We ran GGA-PBEsol on NaLiZrF6 in P312 and found that its B0 is 50 GPa.

We ran PET-OMAD-S (machine-learned potential) on Ti2TaAl5 in I4/mmm and found that its B0 is 118 GPa.

When rhombohedral CsF6Os in No. 148 is calculated with GGA-PBEsol, the B0 is 10 GPa.

When MgCd2S2Se in Imm2 is calculated with GGA-PBEsol, the B0 is 57 GPa.

When tetragonal BMg3N3 in No. 123 is calculated with PET-OMat-S (machine-learned potential), the B0 is 111 GPa.

When monoclinic Cl4CsIn2Tl in No. 10 is calculated with PET-OMat-S (machine-learned potential), the B0 is 17 GPa.

When orthorhombic NbNi3 in No. 69 is calculated with PET-OMAD-S (machine-learned potential), the B0 is 211 GPa.

We ran PET-OMAD-S (machine-learned potential) on Al2InGa2As5 in Cm and found that its B0 is 62 GPa.

We ran GGA-PBEsol on orthorhombic FeHfNb in No. 74 and found that its B0 is 183 GPa.

When In4BAs2PSb2 in Cm is calculated with GGA-PBEsol, the B0 is 59 GPa.

When K5AuP2 in R-3m is calculated with MACE-MPA-0+D3(BJ) (machine-learned potential), the B0 is 25 GPa.

When RuAl7 in P4/mmm is calculated with GGA-PBEsol, the B0 is 112 GPa.

When tetragonal AsCuIn2S2 in No. 119 is calculated with PET-OMAD-S (machine-learned potential), the B0 is 64 GPa.

We ran MACE-MPA-0 (machine-learned potential) on tetragonal Cd4SnTe5 in No. 139 and found that its B0 is 42 GPa.

We ran GGA-PBEsol on GaAl3Sb4 in I-42m and found that its B0 is 53 GPa.

We ran GAM on rhombohedral AlCdPSe in No. 160 and found that its B0 is 57 GPa.

We ran GGA-PBEsol on CaRhAg in Imma and found that its B0 is 102 GPa.

When orthorhombic As3BGa3N in No. 25 is calculated with GGA-PBEsol, the B0 is 101 GPa.

We ran GFN1-xTB (tight binding) on orthorhombic ordered GaP0.6As0.4 in No. 44 and found that its B0 is 64 GPa.

When tetragonal BaCaMg in No. 107 is calculated with GGA-PBEsol, the B0 is 17 GPa.

We ran GGA-PBEsol on rhombohedral AgBaGaPd in No. 160 and found that its B0 is 54 GPa.

When tetragonal CGa2Ru2Y in No. 123 is calculated with GGA-PBEsol, the B0 is 178 GPa.

We ran GGA-PBEsol on tetragonal C3HfY2 in No. 139 and found that its B0 is 157 GPa.

When monoclinic CdMg2S4Zn in No. 8 is calculated with GGA-PBEsol, the B0 is 62 GPa.

When monoclinic BrCl2Cs3I3K3 in No. 8 is calculated with GGA-PBEsol, the B0 is 13 GPa.

When trigonal CaCu2Ge2Sc in No. 164 is calculated with HSE, the B0 is 74 GPa.

When Sr3GaO in Pm-3m is calculated with LDA, the B0 is 49 GPa.

When In5ScN6 in P31m is calculated with GGA-PBEsol, the B0 is 138 GPa.

When hexagonal NPdTi2 in No. 194 is calculated with PET-MAD-S 1.6 (machine-learned potential), the B0 is 188 GPa.

We ran r²SCAN on D022 NbAl3 in I4/mmm and found that its B0 is 137 GPa.

We ran GGA-PBEsol on monoclinic Ag2Al2SSe3 in No. 5 and found that its B0 is 55 GPa.

When tetragonal CuVZn6 in No. 123 is calculated with GGA-PBEsol, the B0 is 124 GPa.